Computed values

crystal; symmetry; case; method; surface formation energy [J m-2]; lab value
Sr2WO5 (101); Pnma; top layer 2 O, then Sr; r²SCAN; 0.62; -
VPd2 (110); Immm; top layer VPd2, then VPd2; r²SCAN; 1.78; -
PbSe3 (10-1); P21/m; top layer Se, then Se and Pb; r2SCAN+rVV10; 0.25; -
Sr3CuFe2O8 (001); Pmmm; top layer half a layer of CuO, then O; r²SCAN; 0.93; -
LiCa2C3H (201); P4/mbm; top layer half a layer of H, then C; r²SCAN; 1.04; -
Sc5Ag4In (110); P4/mmm; top layer Sc5Ag4In, then Sc5Ag4In; r²SCAN; 1.22; -
ZrNi2P2; I4/mmm; (103) surface, ending in Ni over P; r²SCAN; 0.86; -
orthorhombic SrGe2 (100); -; top layer Sr, then Ge; r²SCAN; 0.54; -
wolframite-type ScNbO4; P2/c; (010) surface, ending in 2 O over Sc; r²SCAN; 0.96; -
YbPd2Si2 (001); I4/mmm; top layer half a layer of Yb, then Si; r²SCAN; 1.64; -
Co2FeGa (111); Fm-3m; top layer half a layer of Ga, then Co; r²SCAN; 2.62; -
Co4Ga3Ge (001); P4/mmm; top layer half a layer of Ge, then Co; r²SCAN; 1.44; -
Ga2V2O7 (10-1); C2/c; top layer 2 O, then V (out of GaV), Ga (out of GaV) and O; r2SCAN+U; 0.82; -
Sr2Ir5B4 (111); Fmmm; top layer half a layer of Ir, then Sr; r²SCAN; 1.89; -
rock-salt ZnO; Fm-3m; (100) surface, ending in ZnO over ZnO; r²SCAN; 0.85; -
MgCd4O5 (210); I-4; top layer O, then MgCd4O3; r²SCAN; 1.03; -
MnInO3; P63/mmc; (10-10) surface, ending in MnO2 over In2O2; r2SCAN+U; 0.98; -
15R-SiC (11-20); R3m; top layer SiC, then SiC; r²SCAN; 3.07; SiC (hexagonal, P63mc): mean surface energy = 3 J/m²
pseudo-scheelite CsReO4 (001); -; top layer O, then O and Re; r²SCAN; 0.18; -
Cs2Al2Si3O10; Fdd2; (010) surface, ending in AlO over O; r²SCAN; 0.81; -
chalcopyrite CdSiAs2 (110); -; top layer As, then CdSi; r²SCAN; 0.63; -
RhSbS; P213; (100) surface, ending in SbS over Rh; r²SCAN; 1.05; -
NiTa3S6 (0001); P6322; top layer half a layer of Ni, then 3 S; r²SCAN; 0.52; -
VRh (100); Cmmm; top layer half a layer of Rh, then V; r²SCAN; 2.61; -